At the PBEsol level, the band of the Ge-H stretch of GeH bonded to Ge and two Si (one mode per cell) at the reacting site after the step SiH2Cl2(g) → SiHCl2* + H* (at the two atoms of one dimer (bare Ge and bare Ge)) on clean (2 × 1) Si(001) surface (A_cell = 2.4 nm²) (remark: not checked against measurements; the product may have lower forms; rough, from few k-points) shows an infrared intensity (per cell, summed over both in-plane directions) of 13 km/mol.

According to rev-vdW-DF2, the band of the rock of CH3 bonded to Si (mixed with the antisymmetric Si-C stretch of CH3 bonded to Si; the 2nd highest in wavenumber of 3 such; 2 modes per cell) at the reacting site after the step O-H* + SiMe3(NMe2) → O-SiMe3* + HNMe2 on hydroxylated (0001) face of wurtzite-phase ZnO with bridging OH at an areal density of 5.6 nm⁻² (A_cell = 1.1 nm²) (remark: not checked against measurements; the slab has an unscreened polarization field; the product may have lower forms) has an infrared intensity (per cell, field normal to the surface) of 1.7 km/mol.

At the r²SCAN+rVV10 level, the band of the bend of GeH bonded to four Ge (2 modes per cell) at the reacting site after the step GeH3* → GeH* + H2(g) (at two bonded surface atoms (Ge-GeH3 and Ge-H)) on H-terminated Ge(110) (apart from the reaction site) (A_cell = 1.4 nm²) (remark: not checked against measurements; this method's intensities are noisy on Si and Ge, and weak ones by twofold or more; the product may have lower forms) shows an infrared intensity (per cell, field normal to the surface) of 1.2 km/mol.

According to PBEsol, the band of the bend of OH bonded to Si (one mode per cell) at the reacting site before the step Hf-O-H* + SiCl4 → Hf-O-SiCl3* + HCl (earlier: HfCl4 binds at O-H and loses Cl as HCl, then H2O replaces the grafted group's Cl with OH, releasing HCl (three times)) on α-cristobalite SiO2(101) with 4.9 single silanols per nm² (1.6 nm² cell) (remark: not checked against measurements) has an infrared intensity (per cell, field normal to the surface) of 21 km/mol.